SOGGA11 predicts that Va_{Ga}^{×} (site 4 of 8) in Ga8P2As3Sb3 (space group Pm, monoclinic) (32-atom simulation cell, with respect to the elemental phases) (remark: doubtful: it includes the strain energy of another functional's geometry) has a formation enthalpy of 2.14 eV. DFT-PBEsol gives SrMgCu2Ga2 (space group P-3m1, trigonal) an average volume per atom of 19.1 Å³/atom. DFT-HSE06 predicts that CaPdAg (space group Imma, orthorhombic) has a ΘD (elastic) of 254.0 K. DFT-PBEsol gives RuCuAl4 (space group I4/mmm, tetragonal) a N(E) within ~0.4 eV of EF of 0.466 states/eV per atom. r2SCAN+rVV10 predicts that the (11-20) Mg2Cd3Se3Te2 surface (space group R3m, rhombohedral) (8.8 Å thin film) has an ionisation energy of 5.88 eV. r2SCAN+SOC predicts that Pb_{Hf} in HfTi4NbN6 (space group P4mm, tetragonal) (1-in-4 replacement) (remark: doubtful: it includes the strain energy of another functional's geometry) has a substitutional energy of 6.98 eV. r2SCAN+SOC predicts that MgRhSi2 (space group Cmcm, orthorhombic) has a N(E) within ~0.4 eV of EF of 0.252 states/eV per atom. HISS predicts that a (100) film of Ti2Al3 (about 8 Å thick ({110} on the underlying cubic axes), with Si for the outermost Al) has a N(E) within ~0.2 eV of EF of 0.469 states/eV per atom. r2SCAN+rVV10 predicts that Cd_{Tl} (site 1 of 2) in FrTl3I4 (space group Cmmm, orthorhombic) (1-in-12 replacement) (remark: doubtful: it includes the strain energy of another functional's geometry) has a substitutional energy of 1.35 eV. DFT-PBEsol gives Y2CuAgSe4 (space group Pm) a mh* (harmonic average over directions) of 0.344 m₀, a shear modulus (VRH average) of 23.64 GPa, a VRH-averaged elastic modulus E of 62.25 GPa, a maximum phonon frequency at Γ (simulation cell) of 213.4 cm-1, a mixing enthalpy with respect to P2/m YCuSe2 and P2/m YAgSe2 of 9.834 meV atom⁻¹ and a Voigt-Reuss-Hill Poisson ratio ν_VRH of 0.317. r2SCAN+rVV10 predicts that Mn3Si (trimanganese silicide) (space group R-3m, rhombohedral) has a calculated bandgap energy of 0.00 eV. Experiment gives Mn3Si (Fm-3m) a band gap of 0 eV (metallic, no gap). DFT-HSE06 gives Sr3Cu2In4 (space group C2/m, monoclinic) a N(E) within ~0.2 eV of EF of 0.410 states/eV per atom. DFT-r2SCAN predicts that Va_{Ta}^{×} (site 4 of 4) in Ta7VC8 (space group P-1, triclinic) (32-atom simulation cell, with respect to the elemental phases) has a formation enthalpy of 4.40 eV. DFT-HSE06 gives Al4GeSiO10 (space group Amm2, orthorhombic) a calculated largest energy gap near the Fermi level of 6.503 eV and a calculated electronic gap between occupied and empty levels of 6.503 eV. DFT-PBEsol predicts that PdCu2Al (space group F-43m, cubic) has a calculated bandgap energy of 0.00 eV. DFT-r2SCAN predicts that Va_{Zr}^{×} in Hf3Zr3GaBi2 (space group P-62m, hexagonal) (27-atom simulation cell, with respect to the elemental phases) has a formation enthalpy of 2.58 eV. DFT-HSE06 gives Sr5Bi3O (space group Fmmm) (remark: doubtful: the average over energy may be far from the value at the Fermi level itself, and can even change the other way) a N(E) within ~0.4 eV of EF of 0.243 states/eV per atom. r2SCAN+D3(BJ) gives a 2D form of CuC4N2H4Cl2 (space group C2/m, monoclinic) (1 ML) an ionisation energy of 5.87 eV. HISS gives the (010) Cr2Ag2SbS6 surface (space group C2/m, monoclinic) (10.7 Å thin film) a magnetization M of 0.45 μB per atom. DFT-r2SCAN predicts that Sc4Pt2CuCd (space group C2/m, monoclinic) has a unit cell dimension a of 8.130 Å, a b lattice parameter of 4.701 Å, a unit-cell edge length c of 8.121 Å, a mass density of 8.453 g cm⁻³, an average distance from each atom to its closest neighbor of 2.803 Å and an average distance d_avg from Cd to the 8 nearest atoms of 2.940 Å. LC-ωPBE predicts that O_{Cl} (10-fold site) in ordered Ba0.5Sr0.5Cl2 (space group R-3m, rhombohedral) (1-in-16 replacement) has a calculated electronic gap between occupied and empty levels of 9.702 eV, a net spin magnetic moment per cell of 1 μB and a maximum local spin moment of 0.735 μB. DFT-r2SCAN gives Va_{Ti}^{×} (6-fold site) in Ti10NiSnSb4 (space group C2, monoclinic) (periodic cell with 32 atoms) an average outward displacement of the defect's nearest neighbors of -0.118 Å and a max. displacement of host atoms of 0.188 Å. DFT (LDA) gives the (11-20) LiTaO2 surface (space group P63/mmc, hexagonal) (7.2 Å thin film) a calculated bandgap energy of 0.22 eV. r2SCAN+D3(BJ) predicts that a sheet of Hf4S7Se (space group Cm) (1 layer) has a formation enthalpy of -1.77 eV atom⁻¹.